DFT results

| Compound | System | Method | Remark | ΔBE_initial(Mo 3d5/2) vs. Mo bonded to 6 F in MoF₆(g) [eV] |
|---|---|---|---|---|
| wurtzite ZnO(101̄0) fluorinated to 11.9 F/nm² | Mo atom (bonded to 6 F, and to O of the surface) of intact adsorbed MoF6, surface coverage 0.75 nm⁻² | r²SCAN ΔSCF on r²SCAN+rVV10 geometries | not checked against measurements; the surface is metastable, as it has a lower form; partly dissociated, with a bond stretched by over 18%; at best metastable, as a reacted form is lower; a bond of the surface opens; less sure for a transition metal in a compound | -0.62 |